DFT results

Calculations on the (110) Rh₂TaMg surface (P4/mmm, no. 123) (4.3 Å film) with r2SCAN meta-GGA (remark: doubtful: it includes the strain energy of another functional's geometry) yield a surface energy of 1.82 J/m2.
Calculations on Sb at the Te position (SbTe) (site 3 of 3) in ordered PbSe₀.₂₅Te₀.₇₅ (R3̄m, no. 166) (5.56% Sb) with HSE06 hybrid DFT yield a calculated widest gap near the Fermi level of 0.684 eV and a calculated gap between filled and empty levels of 0.000 eV.
With r²SCAN+rVV10, we obtain for double perovskite ScSr₂SbO₆ (P2₁/c, no. 14) a volume of 12.9 Å³/atom.
Calculations on Pd₇MgSb₂As₂ (C2/m, no. 12) with DFT (PBEsol) (remark: doubtful: it relaxed to a cell whose proportions differ from the given one's by over 8%) yield a volume of 18.6 Å³/atom.